Simulation summary

1. InGaZnO4 in a low-density amorphous state at 5.53 g/cm³, In atom (neighbours O at 2.07, 2.08, 2.09, 2.23, 2.27 and 2.49 Å; nearest metal Zn at 3.05 Å; 4.7 Å from the defect) at an O vacancy (charge +1; the missing O was bonded to 1 In, 1 Ga and 2 Zn; nearest metals Ga at 1.8 Å, Zn at 2.0 Å, In at 2.3 Å, Zn at 2.6 Å and Ga at 3.5 Å): HSE06 on r²SCAN geometries (remark: a learned potential made the glass; this form is never the stable one in HSE06) l = 0 component of the spin population in the atom's PAW augmentation sphere 0.003 electrons, p-orbital spin population in the atom's PAW sphere 0.002 electrons, net spin of d character in the atom's projector augmented-wave sphere 0.001 electrons
2. In-Ga-Zn oxide (amorphous, 2:1:1 metal atomic ratio), In atom (neighbours O at 2.11, 2.15, 2.16, 2.24, 2.34 and 2.53 Å; nearest metal Ga at 3.14 Å; 2.52 Å from the defect) at interstitial H (charge 0; as H on metal; nearest metals Zn at 1.7 Å, In at 2.5 Å, Ga at 2.6 Å, In at 2.7 Å and In at 2.7 Å): HSE06 on r²SCAN geometries (remark: a learned potential made the glass; this form is never the stable one in HSE06) l = 0 component of the spin population in the atom's PAW augmentation sphere -0.004 electrons, p-orbital spin population in the atom's PAW sphere -0.002 electrons, net spin of d character in the atom's projector augmented-wave sphere 0.003 electrons
3. In-Ga-Zn oxide (amorphous, 1:3:2 metal atomic ratio), Ga atom (neighbours O at 1.87, 1.88, 1.90 and 1.90 Å; nearest metal Zn at 2.89 Å; 4.84 Å from the defect) at an O vacancy holding one H (charge 0; as H on metal; the missing O was bonded to 3 Ga; nearest metals Ga at 1.9 Å, Ga at 1.9 Å, Ga at 2.0 Å, Ga at 3.3 Å and Ga at 3.3 Å): HSE06 on r²SCAN geometries (remark: a learned potential made the glass; it may ionize in a larger cell; this form is never the stable one in HSE06) l = 0 component of the spin population in the atom's PAW augmentation sphere 0.006 electrons, p-orbital spin population in the atom's PAW sphere 0.005 electrons, net spin of d character in the atom's projector augmented-wave sphere 0.002 electrons
4. In-Ga-Zn oxide (amorphous, 2:1:2 metal atomic ratio), In atom (neighbours O at 2.13, 2.13, 2.16, 2.21, 2.21 and 2.42 Å; nearest metal In at 3.16 Å; 4.59 Å from the defect) at an O vacancy (charge +1; the missing O was bonded to 1 In, 1 Ga and 1 Zn; nearest metals Zn at 1.8 Å, In at 1.9 Å, Ga at 2.4 Å, Zn at 3.0 Å and In at 3.3 Å): HSE06 on r²SCAN geometries (remark: a learned potential made the glass; this form is never the stable one in HSE06) l = 0 component of the spin population in the atom's PAW augmentation sphere 0.003 electrons, p-orbital spin population in the atom's PAW sphere 0.001 electrons, net spin of d character in the atom's projector augmented-wave sphere 0.001 electrons
5. gallium zinc oxide (amorphous, 1 Ga per 5 Zn), Zn atom (neighbours O at 1.88, 1.95, 1.97 and 2.08 Å; nearest metal Zn at 2.70 Å; 4.21 Å from the defect) at interstitial H (charge 0; as H on metal; nearest metals Zn at 1.8 Å, Zn at 1.8 Å, Zn at 2.6 Å, Zn at 2.7 Å and Zn at 3.1 Å): DFT (r2SCAN) (remark: a learned potential made the glass; the structure isn't a minimum in HSE06; this form is never the stable one in HSE06) l = 0 component of the spin population in the atom's PAW augmentation sphere -0.002 electrons, p-orbital spin population in the atom's PAW sphere 0.001 electrons, net spin of d character in the atom's projector augmented-wave sphere 0.009 electrons
6. amorphous Ga-Zn oxide (Ga:Zn = 1:1), O atom (neighbours Ga at 1.85 Å (which has 4 O), Zn at 1.98 Å (4 O), Zn at 2.05 Å (5 O); H at 2.24 Å; 2.24 Å from the defect) at interstitial H (charge 0; as H on metal; nearest metals Zn at 1.7 Å, Zn at 1.9 Å, Ga at 3.1 Å, Zn at 3.4 Å and Ga at 3.6 Å): DFT (r2SCAN) (remark: a learned potential made the glass; the structure isn't a minimum in HSE06; this form is never the stable one in HSE06) l = 0 component of the spin population in the atom's PAW augmentation sphere 0.007 electrons, p-orbital spin population in the atom's PAW sphere 0.179 electrons
7. In-Ga-Zn oxide (amorphous, 1:1:2 metal atomic ratio), In atom (neighbours O at 2.04, 2.13, 2.15, 2.19 and 2.23 Å; H at 2.19 Å; nearest metal In at 3.06 Å; 2.19 Å from the defect) at interstitial H (charge 0; as H on metal; nearest metals Zn at 1.7 Å, In at 2.2 Å, Zn at 2.4 Å, Zn at 2.6 Å and Zn at 3.2 Å): DFT (r2SCAN) (remark: a learned potential made the glass; the structure isn't a minimum in HSE06; this form is never the stable one in HSE06) l = 0 component of the spin population in the atom's PAW augmentation sphere -0.005 electrons, p-orbital spin population in the atom's PAW sphere -0.001 electrons, net spin of d character in the atom's projector augmented-wave sphere 0.007 electrons
8. amorphous Ga-Zn oxide (Ga:Zn = 1:2), Ga atom (neighbours O at 1.84, 1.84, 1.86 and 1.88 Å; nearest metal Zn at 2.75 Å; 4.42 Å from the defect) at an O vacancy (charge +1; the missing O was bonded to 4 Zn; nearest metals Zn at 1.7 Å, Zn at 2.1 Å, Zn at 2.1 Å, Zn at 2.6 Å and Zn at 3.2 Å): DFT (r2SCAN) (remark: a learned potential made the glass; this form is never the stable one in HSE06) l = 0 component of the spin population in the atom's PAW augmentation sphere 0.006 electrons, p-orbital spin population in the atom's PAW sphere 0.006 electrons, net spin of d character in the atom's projector augmented-wave sphere 0.001 electrons
9. gallium zinc oxide (amorphous, 5 Ga per 1 Zn), H atom (neighbours Ga at 1.59 Å (which has 3 O), Ga at 1.98 Å (3 O); nearest O at 2.44 and 2.67 Å) at an O vacancy holding one H (charge 0; as H on metal; the missing O was bonded to 3 Ga and 1 Zn; nearest metals Ga at 1.6 Å, Ga at 1.9 Å, Ga at 2.3 Å, Zn at 2.7 Å and Ga at 3.4 Å): LAK on r²SCAN geometries (remark: a learned potential made the glass; this form is never the stable one in HSE06) l = 0 component of the spin population in the atom's PAW augmentation sphere 0.016 electrons
10. amorphous-phase Ga2O3, Ga atom (neighbours O at 1.78, 1.86, 1.87 and 1.89 Å; nearest metal Ga at 3.14 Å; 6.7 Å from the defect) at an O vacancy holding one H (charge 0; as H on metal; the missing O was bonded to 3 Ga; nearest metals Ga at 1.7 Å, Ga at 1.8 Å, Ga at 2.4 Å, Ga at 3.0 Å and Ga at 3.2 Å): DFT (r2SCAN) (remark: a learned potential made the glass; this form is never the stable one in HSE06) l = 0 component of the spin population in the atom's PAW augmentation sphere 0.002 electrons, p-orbital spin population in the atom's PAW sphere 0.003 electrons, net spin of d character in the atom's projector augmented-wave sphere 0.002 electrons
11. indium zinc oxide (amorphous, 1 In per 5 Zn), In atom (neighbours O at 2.13, 2.15, 2.17, 2.18, 2.19 and 2.22 Å; nearest metal Zn at 2.86 Å; 4.42 Å from the defect) at interstitial H (charge 0; as H on metal; nearest metals Zn at 1.8 Å, In at 2.0 Å, Zn at 2.8 Å, Zn at 2.9 Å and Zn at 3.0 Å): DFT (r2SCAN) (remark: a learned potential made the glass; the structure isn't a minimum in HSE06; this form is never the stable one in HSE06) l = 0 component of the spin population in the atom's PAW augmentation sphere -0.001 electrons, p-orbital spin population in the atom's PAW sphere 0.000 electrons, net spin of d character in the atom's projector augmented-wave sphere 0.001 electrons
12. In-Ga-Zn oxide (amorphous, 1:2:1 metal atomic ratio), Zn atom (neighbours O at 1.93, 1.97, 2.06 and 2.19 Å; H at 1.72 Å; nearest metal Ga at 2.93 Å; 1.72 Å from the defect) at interstitial H (charge 0; as H on metal; nearest metals Zn at 1.7 Å, Ga at 2.3 Å, Ga at 2.6 Å, Ga at 2.9 Å and Ga at 3.0 Å): DFT (r2SCAN) (remark: a learned potential made the glass; this form is never the stable one in HSE06) l = 0 component of the spin population in the atom's PAW augmentation sphere -0.009 electrons, p-orbital spin population in the atom's PAW sphere 0.008 electrons, net spin of d character in the atom's projector augmented-wave sphere 0.076 electrons